Computed values

Crystal  Space group  Functional  Remark  Energy relative to the Imm2 structure [meV/atom]
zinc blende SiGe  #216  MS2  doubtful: it includes the strain energy of another functional's geometry  15.35
2H-SiC  P63mc  r2SCAN  doubtful: it includes the strain energy of another functional's geometry  -692.6